First-principles data

With PBEsol on r²SCAN+rVV10 geometries, we obtain for an unsupported 6-cation-layer Hf0.5Zr0.5O2 (110) slab cleaved from the tetragonal P42/nmc phase (indexed using lattice parameters 3.6, 3.6 and 5.2 Å, alternating planes of hafnium and zirconium, uptake of 2 NH3 per 26 Å² cell on each face) (remark: not checked against measurements; the bare film is only metastable; it may have no barrier to the lower form; only metastable) an energy change from the bare film (per NH3 taken up, negative if favorable) of -0.875 eV.
Calculations on a free-standing (001) film of 6 cation layers cut from polar orthorhombic (Pca21) ZrO2 (polar axis c, with 1 H2O taken up on each face per 27 Å² cell, faces named by its polarization as cut) with PBEsol on r²SCAN+rVV10 geometries (remark: the same calculation in r2SCAN+rVV10 missed its lab check; the film left that phase as it relaxed, and what it became depends on the search; rough, as the bare film leaves this phase) yield an energy change from the bare film (per H2O taken up, negative if favorable) of -1.640 eV.